Calculated properties

MgAs2O4 (P42/mbc, no. 135), at 600 K
functional: r²SCAN
median speed (heat carriers along the best direction): 2.6 km/s
median lifetime (heat carriers along the best direction): 5.4 ps

SrGaH5 (Pnma, no. 62)
functional: r²SCAN
energy above hull: 24 meV/atom
cohesive energy: 2.63 eV/atom
density: 3.06 g/cm³

LaZr2F11 (Ibam, no. 72)
functional: r²SCAN
rms displacement along one axis at 0 K (La): 0.032 Å
rms displacement along one axis at 0 K (Zr): 0.033 Å
rms displacement along one axis at 0 K (F): 0.070 Å

LaTiNbO6 (C2, no. 5)
functional: r²SCAN
remark: signs depend on the cell's orientation
ions' part of the Pockels coefficient (r12): -1.00 pm/V
ions' part of the Pockels coefficient (r52): 0.80 pm/V
ions' part of the Pockels coefficient (r43): -0.55 pm/V
ions' part of the Pockels coefficient (r41): 0.63 pm/V
ions' part of the Pockels coefficient (r22): -0.52 pm/V
ions' part of the Pockels coefficient (r63): 0.18 pm/V

NdPS (Pnma, no. 62), at 300 K
functional: r²SCAN
lattice thermal conductivity within one 100 nm grain (a): 4.1 W/(m K)
lattice thermal conductivity within one 100 nm grain (b): 5.7 W/(m K)
lattice thermal conductivity within one 100 nm grain (c): 1.9 W/(m K)

rubidium carbonate (P21/c, no. 14), conduction electrons
functional: HSE06 + spin-orbit coupling
highest power factor over relaxation time (300 K): 3.1 ×10¹⁰ W/(m K² s)
highest power factor over relaxation time (600 K): 8.8 ×10¹⁰ W/(m K² s)
highest power factor over relaxation time (900 K): 16 ×10¹⁰ W/(m K² s)

AlSnSbO6 (P-31c, no. 163)
functional: r²SCAN
strongest infrared line: 545 cm-1
strongest infrared line's intensity: 3019 km/mol
total infrared intensity: 7083 km/mol
highest polar longitudinal frequency: 785 cm-1

barium bismuth tantalate (I4/mmm, no. 139)
functional: r²SCAN
remark: has imaginary modes; without LO-TO splitting
highest zone-center phonon: 790 cm⁻¹